Calculated properties

formula  system  method  remark  result
TaN(100) (cubic, clean, distorted)  surface Ta atom (bonded to 5 N, and to O of the adsorbate; 0.4 Å below the adsorbate-free surface's top heavy atom) beside intact adsorbed acetone, 0.65 nm⁻² coverage  RPBE ΔSCF on r²SCAN+rVV10 geometries  its lab check passed, but had no case like this; the thin slab distorts; the surface is metastable, as it has a lower form; the slab is probably too thin, so it may be 0.4 eV off; its calibration, in a metal, may not carry over  Ta 4f7/2 BE (vs. EF, one-point calibration to experiment) 24.03 eV
amorphous InGaZnO4 with 6.9 OH groups/nm²  Ta atom (in C8H19N2Ta; bonded to 2 N, and to 3 O of the surface) of the adsorbed product of the step O-H* + O-Ta(NtBu)(NEt2)2* → (O)2Ta(NtBu)(NEt2)* + HNEt2 (earlier: Ta(NtBu)(NEt2)3 binds at O-H and loses NEt2 as HNEt2), 0.86 nm⁻² coverage  PBEsol ΔSCF on r²SCAN+rVV10 geometries  its lab check passed, but had no case like this; one small patch, and a learned potential made the glass; the surface is metastable, as it has a lower form; its calibration, in a metal, may not carry over; the product may have lower forms; less sure for a transition metal in a compound  BE(Ta 4f7/2) relative to E_vac of the surface prior to adsorption (single-line experimental calibration) 28.36 eV